{"compound": "Nb2Pd", "space_group": "I4/mcm", "method": "HSE12", "remark": "without LO-TO splitting", "highest optical phonon frequency at Γ [cm⁻¹]": 321}
{"compound": "K2NaAs", "space_group": "F-43m", "method": "PET-OMat-S (machine-learned potential)", "lowest optical phonon frequency at Γ (imaginary shown as negative) [cm⁻¹]": 73.53}